{"compound": "HgPbSeTe", "space_group": "#160", "method": "MACE-MPA-0+D3(BJ) (machine-learned potential)", "formation enthalpy [eV per atom]": -0.1}
{"compound": "YSc2AlN4", "space_group": "Cm", "method": "DFT-r2SCAN", "formation enthalpy [eV per atom]": -1.8}
{"compound": "MgFe2B2", "space_group": "I4/mmm", "method": "r2SCAN+rVV10", "remark": "not the ground state; doubtful: it includes the strain energy of another functional's geometry", "formation enthalpy [eV per atom]": -0.1}
{"compound": "ilmenite-type zinc metastannate", "method": "PBE+D3(BJ)", "formation enthalpy [eV per atom]": -1.5}
{"compound": "Cd2Re2O7", "space_group": "Fd-3m", "method": "DFT-r2SCAN", "remark": "doubtful: it includes the strain energy of another functional's geometry", "formation enthalpy [eV per atom]": -1.5}
{"compound": "NaSbTe2", "space_group": "R-3m", "method": "MACE-MPA-0 (machine-learned potential)", "formation enthalpy [eV per atom]": -0.5}
{"compound": "GeSi4C5", "space_group": "#119", "method": "vdW-DF-C09", "formation enthalpy [eV per atom]": -0.1}
{"compound": "cubic RbPbBr3", "space_group": "Pm-3m", "method": "DFT-PBEsol", "formation enthalpy [eV per atom]": -1.3}
{"compound": "Al2NiRu", "space_group": "#123", "method": "LAK", "formation enthalpy [eV per atom]": -0.7}
{"compound": "La4PbSrO8", "space_group": "#38", "method": "DFT-PBE", "formation enthalpy [eV per atom]": -2.9}
{"compound": "ReMo3S8", "space_group": "#187", "method": "DFT-PBE", "remark": "doubtful: it includes the strain energy of another functional's geometry", "formation enthalpy [eV per atom]": -0.7}
{"compound": "Nb2WSnSe8", "space_group": "Imm2", "method": "LAK", "remark": "doubtful: it includes the strain energy of another functional's geometry", "formation enthalpy [eV per atom]": -0.4}
{"compound": "NbTa5N3", "space_group": "#8", "method": "DFT-PBE", "formation enthalpy [eV per atom]": -0.9}
{"compound": "PbZn2PBi", "space_group": "#99", "method": "DFT-PBEsol", "formation enthalpy [eV per atom]": 0.2}
{"compound": "Mg2GeSiO6", "space_group": "#146", "system": "ordered, space group R3, 12% unlike pairs", "method": "DFT-PBEsol", "remark": "doubtful: it includes the strain energy of another functional's geometry", "formation enthalpy [eV per atom]": -2.4}
{"compound": "TiCo6Ge3Si3", "space_group": "P3m1", "method": "RPBE", "remark": "doubtful: it includes the strain energy of another functional's geometry", "formation enthalpy [eV per atom]": -0.3}
{"compound": "Sn3Si3C4Ge2", "space_group": "#156", "method": "DFT (LDA)", "remark": "doubtful: it includes the strain energy of another functional's geometry", "formation enthalpy [eV per atom]": 0.4}
{"compound": "Nb3Ta3AsP5", "space_group": "#8", "method": "PET-MAD-S 1.6 (machine-learned potential)", "formation enthalpy [eV per atom]": -1.0}
{"compound": "Eu2ZnGe3", "space_group": "P-3m1", "method": "PBE+U", "formation enthalpy [eV per atom]": -0.5}
{"compound": "MoVHf2Si4", "space_group": "#47", "method": "DFT-PBE", "formation enthalpy [eV per atom]": -0.3}
{"compound": "MnTiSr2O6", "space_group": "#123", "method": "DFT-PBE", "remark": "not the ground state; doubtful: it includes the strain energy of another functional's geometry", "formation enthalpy [eV per atom]": -2.6}
{"compound": "Ni8CO", "space_group": "#123", "method": "DFT-PBEsol", "formation enthalpy [eV per atom]": 0.1}
{"compound": "hafnium diselenide", "space_group": "#194", "method": "PBE+SOC", "remark": "doubtful: it includes the strain energy of another functional's geometry", "formation enthalpy [eV per atom]": -1.1}
{"compound": "Mg2BVO6", "space_group": "#146", "method": "DFT-PBEsol", "formation enthalpy [eV per atom]": -2.6}